First-principles data

DFT (r2SCAN) gives BeCN2 (Pnma) a shear modulus μ of 92 GPa and a Young's modulus of 238 GPa.
r2SCAN+U+rVV10 predicts that Rh3GaFeCu3O9 (P3m1) has a bulk modulus B of 199 GPa.
r2SCAN+rVV10 predicts that Pb5O4 (Pbcm) has an average volume per atom of 20.6 Å3/atom.
DFT (r2SCAN) predicts that Ga3Cr2Si (Cmmm) has a density ρ of 5.84 g cm⁻³, an energy above the lowest-energy combination of other phases of 121 meV/atom, a cohesive energy of the solid of 3.39 eV atom⁻¹ and a D(EF) of 0.08 per eV per atom.
DFT (r2SCAN) predicts that NbGa3B2 (P2/c) has an average volume per atom of 14.7 Å3/atom.
DFT (r2SCAN) gives Ta3TiN6 (F222) a density ρ of 9.48 g cm⁻³, an energy above the lowest-energy combination of other phases of 139 meV/atom, a cohesive energy of the solid of 7.00 eV atom⁻¹ and a D(EF) of 0.19 per eV per atom.
r2SCAN+rVV10 gives Sn3GeTe4 (I4/mmm) an average volume per atom of 29.5 Å3/atom.
r2SCAN+U gives Fe2NiO4 (Ima2) a largest atom-resolved magnetic moment of 3.99 Bohr magnetons, a spontaneous magnetization of 0.32 T and an energy gain of the FM state over the most stable alternative spin configuration of -182.9 meV per magnetic atom. Experiment gives Fe2NiO4 (inverse spinel, Fd-3m) an ordered moment of 4.73 μB (for Fe, octahedral B site, neutron diffraction). Experiment gives Fe2NiO4 (trevorite, Fd-3m) a saturation magnetisation of 0.339 T.